Simulation summary

| Compound | Space group | Functional | Energy relative to the composition-weighted average of MgO<sub>2</sub> and CaO<sub>2</sub> in their Pa-3 forms [meV per atom] |
|---|---|---|---|
| Ca<sub>3</sub>MgO<sub>8</sub> | #148 | HSE06 | 26.77 |